Calculated properties

formula & system & theory & remark & result \\
\hline
amorphous ternary oxide containing gallium and zinc in a mole ratio of 1 to 1 & Ga atom (bonded to 4 O at 1.81 to 1.90 Å) (the highest in coupling of 3 such), defect-free quenched configuration #3 & r2SCAN with semicore states & such values missed their lab check; a learned potential made the glass & C_Q(⁷¹Ga) 25.3 MHz \\
amorphous Ga-Zn oxide (Ga:Zn = 5:1) & Ga atom (bonded to 5 O; 3.86 Å from the defect) at an O vacancy (charge 0; the missing O was bonded to 2 Ga and 1 Zn; nearest metals Ga at 1.3 Å, Zn at 1.8 Å, Ga at 2.4 Å, Ga at 2.9 Å and Zn at 3.5 Å) & LAK on r2SCAN geometries & such values missed their lab check; a learned potential made the glass & C_Q(⁷¹Ga) 10.0 MHz \\
amorphous ternary oxide containing indium and gallium in a mole ratio of 1 to 5 & Ga atom (bonded to 5 O; to 4 O without the defect; 2.48 Å from the defect) at interstitial H (charge -1; as a hydroxyl; nearest metals Ga at 2.5 Å, Ga at 2.6 Å, Ga at 2.8 Å, Ga at 3.0 Å and Ga at 3.2 Å) & r2SCAN meta-GGA & such values missed their lab check; a learned potential made the glass; metals trap two of the electrons, and in HSE06 such forms are almost never as stable as charge +1; includes a lasting rearrangement of the glass; the sign means little, as η is near 1 & C_Q(⁷¹Ga) -10.5 MHz; electric field gradient asymmetry parameter 0.99 \\
Ga$_{2}$O$_{3}$ (amorphous) & Ga atom (with a share of the trapped electrons; neighbours O at 1.92, 1.95 and 1.97 Å; H at 1.95 Å; nearest metal Ga at 2.48 Å; 1.46 Å from the defect) at an O vacancy holding one H (charge -1; as H on metal; the missing O was bonded to 3 Ga; nearest metals Ga at 1.5 Å, Ga at 1.8 Å, Ga at 2.2 Å, Ga at 3.3 Å and Ga at 3.4 Å) & LAK on r2SCAN geometries & such values missed their lab check; a learned potential made the glass; metals trap two of the electrons & C_Q(⁷¹Ga) -24.8 MHz; electric field gradient asymmetry parameter 0.44 \\
InGaZnO$_{4}$ (amorphous, quench rate = 3 K/ps) & Ga atom (bonded to 4 O; 2.62 Å from the defect) at interstitial H (charge +1; as a hydroxyl; nearest metals Zn at 2.3 Å, Zn at 2.4 Å, Zn at 2.5 Å, Ga at 2.6 Å and In at 2.9 Å) & HSE06 on r2SCAN geometries & such values missed their lab check; a learned potential made the glass; includes a lasting rearrangement of the glass; the sign means little, as η is near 1 & C_Q(⁷¹Ga) -20.4 MHz \\
amorphous ternary oxide containing indium and gallium in a mole ratio of 1 to 2 & Ga atom (bonded to 5 O; to 6 O without the defect; 3.94 Å from the defect) at an O vacancy (charge +2; the missing O was bonded to 1 In and 2 Ga; nearest metals Ga at 2.1 Å, Ga at 2.2 Å, In at 2.9 Å, In at 3.3 Å and Ga at 3.4 Å) & r2SCAN meta-GGA & such values missed their lab check; a learned potential made the glass & C_Q(⁷¹Ga) -18.0 MHz; electric field gradient asymmetry parameter 0.80 \\
amorphous indium gallium zinc oxide with an atomic ratio of In:Ga:Zn = 1:2:1 & Ga atom (bonded to 4 O; to 5 O without the defect; 2.60 Å from the defect) at an O vacancy (charge +2; the missing O was bonded to 2 Ga and 1 Zn; nearest metals Ga at 1.9 Å, Zn at 2.3 Å, Ga at 2.6 Å, Zn at 3.2 Å and Zn at 3.2 Å) & LAK on r2SCAN geometries & such values missed their lab check; a learned potential made the glass; the sign means little, as η is near 1 & C_Q(⁷¹Ga) 21.0 MHz \\
amorphous indium gallium zinc oxide with an atomic ratio of In:Ga:Zn = 1:3:2 & Ga atom (bonded to 5 O; 2.30 Å from the defect) at an O vacancy holding two H (charge 0; as two H on metals; the missing O was bonded to 1 Ga and 3 Zn; nearest metals Zn at 1.7 Å, Zn at 2.0 Å, Ga at 2.3 Å, Zn at 2.9 Å and Ga at 3.2 Å) & HSE06 on r2SCAN geometries & such values missed their lab check; a learned potential made the glass & C_Q(⁷¹Ga) 31.2 MHz \\
amorphous indium gallium zinc oxide with an atomic ratio of In:Ga:Zn = 2:3:1 & Ga atom (bonded to 5 O; 3.84 Å from the defect) at interstitial H (charge +1; as a hydroxyl; nearest metals Ga at 2.4 Å, Ga at 2.7 Å, Ga at 2.7 Å, Ga at 3.4 Å and In at 3.5 Å) & LAK on r2SCAN geometries & such values missed their lab check; a learned potential made the glass & C_Q(⁷¹Ga) -36.0 MHz \\
amorphous indium gallium zinc oxide with an atomic ratio of In:Ga:Zn = 2:1:1 & Ga atom (bonded to 4 O; 3.10 Å from the defect) at interstitial H (charge +1; as a hydroxyl; nearest metals Ga at 2.3 Å, In at 2.6 Å, In at 2.8 Å, Ga at 3.1 Å and In at 3.2 Å) & LAK on r2SCAN geometries & such values missed their lab check; a learned potential made the glass; includes a lasting rearrangement of the glass & C_Q(⁷¹Ga) -9.8 MHz \\
amorphous In-Ga-Zn oxide (In:Ga:Zn = 3:2:1) & Ga atom (bonded to 4 O; 2.61 Å from the defect) at an O vacancy (charge 0; the missing O was bonded to 2 In and 1 Ga; nearest metals In at 1.7 Å, In at 1.9 Å, Ga at 2.6 Å, Ga at 3.1 Å and Ga at 3.4 Å) & LAK on r2SCAN geometries & such values missed their lab check; a learned potential made the glass & C_Q(⁷¹Ga) 22.7 MHz \\
amorphous indium gallium zinc oxide with an atomic ratio of In:Ga:Zn = 1:3:6 & Ga atom (bonded to 4 O; 2.46 Å from the defect) at interstitial H (charge +1; as a hydroxyl; nearest metals Zn at 2.3 Å, Ga at 2.5 Å, Ga at 2.6 Å, Zn at 2.7 Å and Ga at 3.1 Å) & HSE06 on r2SCAN geometries & such values missed their lab check; a learned potential made the glass & C_Q(⁷¹Ga) -28.4 MHz \\